{"compound": "BiMn₂Te", "space_group": "P6̄m2", "method": "DFT-r2SCAN", "DOS at the Fermi level (SOC included) [per eV per atom]": 0.24}